At the PET-OMat-S (machine-learned potential) level, VSeTe (C2/m) (remark: doubtful: it relaxed to a cell whose proportions differ from the given one's by over 8%) shows a lowest optical phonon at the zone centre (negative if imaginary) of 73.58 cm⁻¹.
At the PET-OMat-S (machine-learned potential) level, Nb$_{5}$Ir (Cmmm, No. 65) shows a lowest optical phonon at the zone centre (negative if imaginary) of 130.2 cm⁻¹.
At the r2SCAN level, Al$_{3}$P$_{2}$As (Imm2, No. 44) (-1.6% isotropic strain within the (001) plane) shows a lowest optical phonon at the zone centre (negative if imaginary) of 115.9 cm⁻¹, a mean lattice thermal conductivity at 300 K of 52.84 W/(m K) and a mean lattice thermal conductivity at 300 K with a single isotope of each element of 52.84 W/(m K).
According to SevenNet-l3i5 (machine-learned potential), Ta$_{2}$WIr (Fm$\bar{3}$m, No. 225) has a lowest optical phonon at the zone centre (negative if imaginary) of 21.44 cm⁻¹.
According to SevenNet-0 (machine-learned potential), AgCu$_{2}$Sn$_{4}$ (R$\bar{3}$m, No. 166) has a lowest optical phonon at the zone centre (negative if imaginary) of 40.83 cm⁻¹.
According to r2SCAN, Sr$_{2}$AlAsO$_{6}$ (Fm$\bar{3}$m, No. 225) has a lowest optical phonon at the zone centre (negative if imaginary) of 131.9 cm⁻¹, a mean electronic relative permittivity of 3.790, a long-wavelength refractive index (mean over directions) of 1.947 and a birefringence (extraordinary less ordinary index) of 0.000.
According to PET-OMat-S (machine-learned potential), Al3P2Sb (I-4m2) has a lowest optical phonon at the zone centre (negative if imaginary) of 79.67 cm⁻¹, a mean lattice thermal conductivity at 300 K of 24.21 W/(m K), a lattice thermal conductivity across the c axis at 300 K of 28.62 W/(m K) and a mean lattice thermal conductivity at 300 K with a single isotope of each element of 24.47 W/(m K).
According to r2SCAN, La$_{2}$Ge$_{2}$Te (R$\bar{3}$m, No. 166) has a lowest optical phonon at the zone centre (negative if imaginary) of 84.55 cm⁻¹.
According to r2SCAN, CsAgPo (P4/nmm) (+2% biaxial strain in the (001) plane) has a lowest optical phonon at the zone centre (negative if imaginary) of 21.76 cm⁻¹.
According to PBEsol, La4N2S3 (C2/c) (+1.5% uniaxial strain along [010]) has a lowest optical phonon at the zone centre (negative if imaginary) of 73.39 cm⁻¹, a mean electronic relative permittivity of 7.292 and a long-wavelength refractive index (mean over directions) of 2.700.
According to AM05, L10 NiPt (P4/mmm, No. 123) has a lowest optical phonon at the zone centre (negative if imaginary) of 192.8 cm⁻¹.
At the PBEsol level, CsLi$_{2}$BiBr$_{6}$ (R$\bar{3}$, No. 148) (+0.5% isotropic strain within the (10$\bar{1}$0) plane) shows a lowest optical phonon at the zone centre (negative if imaginary) of 30.60 cm⁻¹, a mean electronic relative permittivity of 3.319 and a long-wavelength refractive index (mean over directions) of 1.822.
At the PET-MAD-S 1.6 (machine-learned potential) level, SrAlF$_{6}$ (Fm$\bar{3}$m, No. 225) (+2.4% isotropic strain within the (001) plane) shows a lowest optical phonon at the zone centre (negative if imaginary) of -33.65 cm⁻¹.
According to r2SCAN, K$_{3}$Cl$_{2}$Br (P$\bar{3}$m1, No. 164) has a lowest optical phonon at the zone centre (negative if imaginary) of 67.16 cm⁻¹.
At the PBEsol level, Ti$_{2}$Mn$_{3}$Fe (R$\bar{3}$m, No. 166) (using the Sc$_{2}$Mn$_{3}$Fe cell parameters) shows a lowest optical phonon at the zone centre (negative if imaginary) of 160.6 cm⁻¹.
According to LDA, CsSbCl$_{6}$ (R$\bar{3}$, No. 148) has a lowest optical phonon at the zone centre (negative if imaginary) of 55.22 cm⁻¹.
According to HSE06, AuLaO$_{2}$ (R$\bar{3}$m, No. 166) has a lowest optical phonon at the zone centre (negative if imaginary) of 84.55 cm⁻¹.
At the PET-OMat-S+D3(BJ) (machine-learned potential) level, Ga$_{2}$PbBr$_{6}$ (R3, No. 146) shows a lowest optical phonon at the zone centre (negative if imaginary) of 28.07 cm⁻¹.
At the r2SCAN level, BiInS$_{3}$ (P2$_{1}$/m, No. 11) (-1.6% isotropic strain within the (010) plane) shows a lowest optical phonon at the zone centre (negative if imaginary) of 39.36 cm⁻¹, a mean electronic relative permittivity of 8.771 and a long-wavelength refractive index (mean over directions) of 2.962.
According to r2SCAN, TaPd2 (Immm) (-0.75% uniaxial strain along [001]) has a lowest optical phonon at the zone centre (negative if imaginary) of 118.1 cm⁻¹.
According to PET-OMat-S (machine-learned potential), TaFePtPd (I$\bar{4}$m2, No. 119) (ε$_{biax}$ = +2% in the (001) plane, all other strains zero) has a lowest optical phonon at the zone centre (negative if imaginary) of 106.1 cm⁻¹.
According to HSEsol, FeGaPb (F$\bar{4}$3m, No. 216) (remark: not the ground state) has a lowest optical phonon at the zone centre (negative if imaginary) of -188.3 cm⁻¹.
According to PBEsol, BeCN$_{2}$ (I$\bar{4}$m2, No. 119) (at p = 10 GPa) has a lowest optical phonon at the zone centre (negative if imaginary) of 351.6 cm⁻¹.
According to PET-OMat-S (machine-learned potential), GaAlPSb (P3m1, No. 156) has a lowest optical phonon at the zone centre (negative if imaginary) of 61.93 cm⁻¹, a mean lattice thermal conductivity at 300 K of 20.75 W/(m K), a lattice thermal conductivity across the c axis at 300 K of 22.99 W/(m K), a lattice thermal conductivity along the c axis at 300 K of 16.27 W/(m K) and a mean lattice thermal conductivity at 300 K with a single isotope of each element of 21.07 W/(m K).
According to r2SCAN, ZnGeAs$_{2}$ (Pna2$_{1}$, No. 33) has a lowest optical phonon at the zone centre (negative if imaginary) of 56.83 cm⁻¹.
According to r2SCAN, rhombohedral Au1 Na3 Te2 (R-3c, No. 167) has a lowest optical phonon at the zone centre (negative if imaginary) of 40.85 cm⁻¹, a mean electronic relative permittivity of 5.040, a long-wavelength refractive index (mean over directions) of 2.245 and a birefringence (extraordinary less ordinary index) of 0.653.
At the PBEsol level, CuGaI$_{4}$ (I$\bar{4}$, No. 82) (at p = 2 GPa) shows a lowest optical phonon at the zone centre (negative if imaginary) of 48.55 cm⁻¹.
At the r2SCAN level, SrRuNiO$_{6}$ (P312, No. 149) shows a lowest optical phonon at the zone centre (negative if imaginary) of -256.9 cm⁻¹.
At the PBEsol level, In$_{4}$Al$_{2}$AsSb$_{5}$ (P3m1, No. 156) (-1% isotropic strain within the (0001) plane) shows a lowest optical phonon at the zone centre (negative if imaginary) of 23.72 cm⁻¹.
At the r2SCAN level, NbSiP (P4/nmm) (+4.5% shear strain between [001] and [110]) shows a lowest optical phonon at the zone centre (negative if imaginary) of 131.4 cm⁻¹.
At the SevenNet-l3i5 (machine-learned potential) level, Y$_{2}$ScIn$_{2}$ (Immm, No. 71) (remark: doubtful: it relaxed to a cell whose proportions differ from the given one's by over 8%) shows a lowest optical phonon at the zone centre (negative if imaginary) of 45.44 cm⁻¹.
According to PBEsol, BaSr$_{2}$HfSn$_{2}$O$_{9}$ (P3m1, No. 156) has a lowest optical phonon at the zone centre (negative if imaginary) of -121.5 cm⁻¹.